Computed values

Cr1 N2 V1 [Pmm2, no. 25], on the lattice of NbCrN2 | DFT-PBE | magnetization M 0.1 μB/atom
Cs1 O8 Se2 V1 [P321, no. 150] | PBE+U | magnetization M 0.2 μB/atom
C3 Cr1 Hf1 W1 [P3m1, no. 156] | DFT-PBE | magnetization M 0.3 μB/atom
Fe5 W3 [Im-3m, no. 229], on the lattice of Mo5W3 | BLYP | magnetization M 1.3 μB/atom